| crystal | space group | system | method | result |
|---|---|---|---|---|
| PSSe3Y | P-1 | - | r2SCAN+rVV10 | isochoric specific heat at 298 K 0.348 J/(g K) |
| Pt4Sb4Ti3 | I-42m | at 300 K | r2SCAN meta-GGA | lattice thermal conductivity 13 W/(m K); isotopically pure lattice thermal conductivity 13 W/(m K); lattice thermal conductivity in 100 nm grains 5.5 W/(m K); lattice thermal diffusivity 7.0 mm²/s; isochoric heat capacity 1.83 MJ/(m³ K); heat capacity weighted anharmonic linewidth percent of frequency 0.42 |